Calculated properties

When one impact of a neutral 35 eV Ar atom on silicon (100) (clean p(2×2) buckled-dimer starting surface, added chlorine coverage 10.2 nm⁻²) (normal incidence, aim point 0.1 Å from the highest-lying Si, line–atom distances 1.85 Å (Cl, 1.0 Å above top) and 0.10 Å (Si, at top), 0 K slab) is calculated with RPBE on r2SCAN geometries (remark: not checked against measurements; one trajectory, not a mean), the post-impact energy of the relaxed slab and all species leaving it, kinetic energy excluded, with respect to the original slab and the isolated projectile is 1.01 eV.